unsupported AlN(110) film (NaCl structure, Fm-3m, 3 cation layers), uncovered surfaces by LDA on r2SCAN+rVV10 geometries (remark: not checked against measurements) => energy of the crystal that it was cut from relative to the bulk wurtzite (P63mc) phase 188.1 meV per cation